DFT results

compound; space group; functional; remark; result
hexagonal AsCHf2; P6_3/mmc; SevenNet-l3i5 (machine-learned potential); -; formation enthalpy -1.02 eV per atom
TiSe3; P21/m; GFN1-xTB (tight binding); "doubtful; without LO-TO splitting"; maximum zone-center phonon frequency (no LO-TO splitting) 291 cm^-1
monoclinic InN6ScZr4; C2/m; DFT-LDA; doubtful: it includes the strain energy of another functional's geometry; alloy formation enthalpy from the P-3m1 parent compounds ScZr2N3 and InZr2N3 25.47 meV/atom
tetragonal AlGa3La; I4mm; HSE06 hybrid DFT; -; formation enthalpy -0.52 eV per atom